Simulation summary

[DFT (r2SCAN)] YScIn2N4 (yttrium scandium indium nitride) in #119, (100) surface plane, 4.7 Å film: conduction band minimum below the vacuum level = 2.76 eV
[DFT (r2SCAN)] Ti-Au-Cu compound TiAu2Cu in #123, (110) surface plane, 4.2 Å film (remark: doubtful): largest on-site spin moment = 1.014 μB
[PBEsol+DMFT] Sr2IrO3, (100) film, about 7 Å thick (on the ordered crystal's own axes), with Rh for the outermost Ir: largest long-lived d-shell local moment in the paramagnetic state = 0.301 μB, max. instantaneous d moment = 1.167 μB, quasiparticle mass enhancement 1/Z = 1.270
[SevenNet-l3i5 (machine-learned potential)] Mg-Pt-Pd compound MgPtPd2 in #123, substitutional Cu on the Pd site (Cu_Pd), 1 in 16: substitutional energy = 0.08 eV